Computed values

Crystal  Space group  Functional  Result
ordered Sr<sub>0.5</sub>Ca<sub>0.5</sub>Se  P4/nmm  r²SCAN+rVV10  Se 4p PDOS per atom integrated over occupied states 5.5; occupied Se 4p band center relative to the valence band maximum -1.35 eV
In<sub>6</sub>GaBi<sub>2</sub>  Amm2  r²SCAN+rVV10  ΔH<sub>f</sub> 0.0 eV per atom
MnRh<sub>3</sub>Ge<sub>2</sub>  P6<sub>3</sub>/mmc  DFT (r2SCAN)  density of states at the Fermi level 0.42 per eV per atom
CaY<sub>2</sub>GaN  P4/mmm  DFT (r2SCAN)  reflectance at a wavelength of 450 nm 46 %; reflectance at a wavelength of 550 nm 47 %; reflectance at a wavelength of 633 nm 43 %; reflectance at a wavelength of 650 nm 42 %